We ran DFT-HSE06 on CsPdBr3 (C2/m) (+3% biaxial strain in the (100) plane) and found that its theoretical E_g (direct) is 2.610 eV.
We ran DFT-r2SCAN on Be2Zn2S3Se (Pm) and found that its theoretical E_g (direct) is 3.171 eV.
When LuOH (R3̄m) is calculated with DFT-HSE06, the theoretical E_g (direct) is 4.922 eV, the hole conductivity effective mass (directional harmonic mean) is 0.811 m0, the Hill-averaged shear modulus G_H is 63.82 GPa, the Hill-averaged Young's modulus is 163.3 GPa, the elastic tensor component C11 is 227.8 GPa and the elastic tensor component C12 is 100.1 GPa.
When NaLiTeO4 (I-4) (+2.4% uniaxial strain along [110], other dimensions held) is calculated with revTPSS, the theoretical E_g (direct) is 3.454 eV.
When NaLiSnF₆ (P312) is calculated with DD-r²SCANH, the theoretical E_g (direct) is 11.80 eV.
We ran DFT-HSE06 on CsInCl₂ (R3̄m) (same cell size and shape as CsInBr₂) and found that its theoretical E_g (direct) is 4.197 eV.
When MgBe2N2 (P-3m1) is calculated with GW (G₀W₀@r²SCAN), the theoretical E_g (direct) is 7.275 eV.
We ran DD-RSH-CAM on K₂LiSb (F4̄3m) and found that its theoretical E_g (direct) is 1.693 eV.
When thortveitite (Sc₂Si₂O₇) is calculated with DFT-HSE06, the theoretical E_g (direct) is 6.606 eV.
When Al6Si5 (R-3c) is calculated with DFT-HSE06, the theoretical E_g (direct) is 1.376 eV.
We ran DD-r²SCANH on CClF₃ (Cmc2₁) and found that its theoretical E_g (direct) is 12.33 eV.
We ran evGW0@PBEsol on MgCd₅S₂Te₄ (P3m1) (under 3 GPa pressure) and found that its theoretical E_g (direct) is 0.972 eV.